MnRhCd$_{2}$ (Fm-3m, No. 225) (at 3 GPa) was studied in DFT (PBE), where its lattice constant a equals 6.444 Å, its density equals 9.497 g/cm³, its mean distance to the nearest neighbour equals 2.790 Å, its shortest distance from Cd to its first shell of neighbours equals 2.790 Å, its longest distance from Cd to its first shell of neighbours equals 2.790 Å and its change in volume equals -2.652 %. low quartz (silica) (-1% biaxial strain in the (0001) plane) was studied in HSE06@PBE, where its computed band gap equals 7.7 eV. When unstrained SiO2 (α-quartz, P3121) is measured, the band gap is 8.9 eV.